First-principles data

We ran HSE on an O vacancy with added H near the interface of amorphous Al2O3 on amorphous SiO2 (0.5 Å into the amorphous Al2O3 from interface 2) (remark: one site in one model; this method missed its lab check) and found that its one third of the trace of the 27Al hyperfine tensor A, atom with the most spin, charge state 0 is 589.1 MHz.